formula & space group & system & functional & remark & result \\
\hline
In$_6$NSb$_2$PAs$_2$ & Cm & under biaxial strain of +2.4% in the (001) plane, other dimensions fixed & hybrid DFT (HSE06) & - & calculated E$_{gap}$ 0.00 eV \\
TlPbI$_2$Br & Pmmm & at a pressure of 1 GPa & DFT (r2SCAN) & doubtful & m$_e$* 0.57 m_0 \\
TiCo$_2$IrSi$_5$ & P3m1 & (0001) in-plane biaxial strain of +0.5% & MS-PBEl & - & average volume per atom 14.1 Å³/atom \\
Ti$_2$Mo$_8$AlNi & P-1 & - & hybrid DFT (HSE06) & - & average volume per atom 15.1 Å³/atom \\
Ti2SSeTe2 & R3m & - & BEEF-vdW & - & average volume per atom 25.8 Å³/atom \\
G-phase MnAl$_{12}$ & - & at a pressure of 10 GPa & hybrid DFT (HSE06) & - & near-Fermi-level density of states (DOS, window half-width ≈ 0.4 eV) 0.171 states/eV per atom \\
CsBrCl$_2$ & P6$_3$/mmc & (0001) in-plane biaxial strain of +2% & TASK & doubtful & hole conductivity effective mass (directional harmonic mean) 2.866 m_0 \\
Fe$_6$In$_2$SnPb$_3$ & Imm2 & - & PBEsol+DMFT & not the ground state & largest long-lived d-shell local moment in the paramagnetic state 1.978 μB; maximum instantaneous local moment of a d shell 2.413 μB \\